Computed values

r²SCAN run on SrScZn4 intermetallic (space group P6/mmm) finished: E_form = -0.38 eV/atom